Simulation summary

| Compound | Space group | System | Method | Remark | Result | measured |
|---|---|---|---|---|---|---|
| ZrB$_3$ | C2/m, #12 | - | r2SCAN meta-GGA | - | density 5.46 g/cm³; cohesive energy 6.75 eV/atom; states at Fermi level 0.119 per eV per atom | - |
| Mg$_3$NiSb | P4/nmm, #129 | - | r²SCAN+rVV10 | - | density 3.99 g/cm³; energy above competing phases 121 meV/atom; cohesive energy 2.81 eV/atom; states at Fermi level 0.30 per eV per atom | - |
| TaReB4 | Pmma | - | r2SCAN meta-GGA | - | volume 9.7 Å³ per atom | - |
| Mn2Ga6P | Pmm2 | - | r2SCAN meta-GGA | - | largest atomic moment 3.49 μB; magnetisation 0.00 T; size of the spin polarisation at Fermi level 2 %; lead of parallel spins over the best other order -66 meV per magnetic atom | - |
| Lu$_2$Cd(NO$_3$)$_8$ | I$\bar{4}$, #82 | - | HSE06 hybrid DFT | - | formation energy -0.79 eV per atom | - |
| Na$_2$Sn$_2$Se$_3$ | Cc, #9 | - | rev-vdW-DF2 | - | density 4.33 g/cm³; energy above competing phases 31 meV/atom | - |
| Mn$_2$HfSe$_4$ | P2/m, #10 | - | r²SCAN+rVV10 | - | volume 22.0 Å³ per atom | - |
| IrN$_2$O$_7$ | Cm, #8 | - | r²SCAN+rVV10 | - | density 3.85 g/cm³; cohesive energy 4.09 eV/atom; states at Fermi level 0.153 per eV per atom | - |
| BaPdSc$_2$O$_6$ | I4/mmm, #139 | - | r2SCAN meta-GGA | - | density 4.82 g/cm³; energy above competing phases 241 meV/atom; cohesive energy 5.64 eV/atom | - |
| Mo$_3$Co$_4$ZnGe$_4$(101) surface | I$\bar{4}$2m, #121 | non-spin-polarized | r²SCAN+rVV10 | - | work function 4.58 eV | - |
| HgAs$_2$S$_4$ | P1, #1 | - | r2SCAN meta-GGA | - | formation energy -0.14 eV per atom | - |
| Be$_4$Al$_7$BO$_{16}$ | P1, #1 | - | HSE06 hybrid DFT | - | computed least direct gap 8.48 eV | - |
| Ti$_2$TaVN$_6$ | P$\bar{4}$m2, #115 | - | r2SCAN meta-GGA | - | volume 10.7 Å³ per atom | - |
| Bi2Mg10Te7 | Imm2 | - | HSE06 hybrid DFT | - | computed band gap 2.11 eV | - |
| copper titanate | Cc, #9 | - | r²SCAN+U | - | density 5.16 g/cm³; energy above competing phases 77 meV/atom | - |
| LuCoC | P4$_2$/mmc, #131 | double counting: fixed, bands: pbesol, kelvin: 600 | PBEsol+DMFT at 600 K with a fixed double counting, paramagnetic | - | paramagnet's gap by DMFT 0.0 eV; mass enhancement by DMFT 2.20; electronic heat capacity coefficient γ by DMFT, per formula unit 15.1 mJ/(mol K²); paramagnet's largest lasting local moment along one axis by DMFT 0.62 μB; largest instantaneous local moment along one axis by DMFT 1.54 μB | - |
| RuIrO$_3$ | Pm, #6 | - | r2SCAN meta-GGA | - | net magnetic moment 0.00 μB per atom | - |
| YCo$_3$Ag$_3$ | I4/mmm, #139 | - | r2SCAN meta-GGA | - | volume 16.6 Å³ per atom | - |
| Nb$_3$O$_7$ | I4/mmm, #139 | - | r2SCAN meta-GGA | the magnetic order is undecided | net magnetic moment 0.03 μB per atom | - |
| Sc3MgSi | I4/mcm | - | r2SCAN meta-GGA | - | formation energy -0.32 eV per atom | - |
| Ni$_2$WO$_5$ | P$\bar{1}$, #2 | - | r²SCAN+U | - | volume 10.8 Å³ per atom | - |
| MoSeF7 | P1 | - | r²SCAN+U+rVV10 | - | computed least direct gap 3.98 eV | - |
| vanadium dioxide | Pmn2$_1$, #31 | - | r²SCAN+U | - | formation energy -2.46 eV per atom | VO2 (II): formation enthalpy = -721 kJ/mol, or -2.49 eV/atom (298 K) |
| AgSn2Bi3 | P-3m1 | - | r²SCAN+rVV10 | - | net magnetic moment 0.00 μB per atom | - |
| Ga7Al4As11 | R3m | - | r2SCAN meta-GGA | - | shear modulus 47 GPa; Young's modulus 116 GPa | - |
| Mn$_2$TiGe | Fm$\bar{3}$m, #225 | j: 0.95, double counting: fixed, bands: pbesol, kelvin: 600 | PBEsol+DMFT at 600 K with J = 0.95 eV and a fixed double counting, paramagnetic | - | paramagnet's gap by DMFT 0.0 eV; paramagnet's largest lasting local moment along one axis by DMFT 2.26 μB; largest instantaneous local moment along one axis by DMFT 2.90 μB | - |
| CuHgO$_2$ | P2$_1$/c, #14 | - | r²SCAN+U | - | volume 13.0 Å³ per atom | - |
| AgMg2(PO4)2 | P-1 | - | r2SCAN meta-GGA | - | shear modulus 46 GPa; Young's modulus 116 GPa | - |
| CsCl-type TiZn | - | - | DFT (PBEsol) | - | shear modulus 58 GPa; Young's modulus 152 GPa | - |
| CsSr$_4$YAs$_4$ | Cm, #8 | non-spin-polarized | r2SCAN meta-GGA | - | volume 35.7 Å³ per atom | - |
| AuP2 | C2/c | - | r²SCAN+rVV10 | - | net magnetic moment 0.00 μB per atom | - |
| cesium hexafluorosilicate(331) surface | Fm$\bar{3}$m, #225 | - | r2SCAN meta-GGA | - | surface energy 0.17 J/m² | - |